Computed values

crystal, case, functional, remark, "min(a, b, c) [Å]", second-largest lattice parameter [Å], largest lattice constant [Å], formula unit volume Vfu [Å^3], maximum displacement from an ideal lattice site [Å]
anatase TiO2 with 1 Mg_Ti + 1 Mg_i per 16 f.u., "lowest-energy configuration found, zero stress, space group Pmm2", r²SCAN+rVV10, not checked against measurements, 3.808, 3.834, 9.429, 34.42, 0.35
brookite TiO2 with 2 Lu for Ti and 1 O vacancy in 8 formula units, "lowest arrangement found, stress-free, space group P-1", r²SCAN+rVV10, not checked against measurements; the brookite cell is partly reconstructed; the brookite cell's phonons weren't tested, 5.059, 5.202, 10.089, 32.86, 1.11
anatase TiO2 co-doped with 2 In and 2 Sb on Ti sites per 8 formula units, "minimum-energy configuration among those examined, symmetry P2221, at zero applied stress", r²SCAN+rVV10, not checked against measurements, 3.868, 3.868, 10.062, 37.63, 0.18
brookite TiO2:Ce (1 Ce_Ti in 8 f.u.), "sp. gr. P1, zero external stress", r²SCAN+rVV10, not checked against measurements; the brookite cell's phonons weren't tested, 5.188, 5.516, 9.458, 33.82, 0.43
α-PbO2-type TiO2 with 1 B for Ti and 1 Ta for Ti in 8 formula units, "lowest arrangement found, stress-free, space group P1", r²SCAN+rVV10, not checked against measurements; the α-PbO2-type cell's phonons weren't tested, 4.620, 4.871, 5.513, 31.01, 1.15
α-PbO2-type TiO2 with 1 Be substituted for Ti and 1 O vacancy per 12 formula units, "minimum-energy configuration among those examined, symmetry P1, at zero applied stress", r²SCAN+rVV10, not checked against measurements; the α-PbO2-type cell's phonons weren't tested, 4.530, 4.896, 5.480, 30.38, 0.87
anatase polymorph of TiO2 doped substitutionally with 1 Ca (for Ti) and interstitially with 2 H per 16 formula units, "minimum-energy configuration among those examined, symmetry C2, at zero applied stress", r²SCAN+rVV10, not checked against measurements, 3.790, 3.790, 9.780, 35.12, 0.62
8-formula-unit cell of α-PbO2-phase TiO2 containing 1 Ba and 2 Ta in place of Ti atoms, "minimum-energy configuration among those examined, symmetry P1, at zero applied stress", r²SCAN+rVV10, not checked against measurements; the α-PbO2-type cell is partly reconstructed; the α-PbO2-type cell's phonons weren't tested, 5.036, 5.280, 5.602, 36.64, 0.97